{"compound": "ZnInGaO4", "space_group": "R3m", "system": "Mn on Ga's site, ordered model, neutral, 4 unpaired electrons, 1e20 defects/cm³, averaged over directions", "method": "PBEsol (partly with r2SCAN force constants) + T-matrix and Boltzmann transport", "remark": "the same calculation in r2SCAN missed its lab check; leaves out scattering by the defect's spin or reorientation; the real, disordered material conducts heat much less well", "thermal conductivity (lattice part, 200 K) [W m⁻¹ K⁻¹]": 37.9, "thermal conductivity (lattice part, 400 K) [W m⁻¹ K⁻¹]": 15.5, "thermal conductivity (lattice part, 600 K) [W m⁻¹ K⁻¹]": 9.79}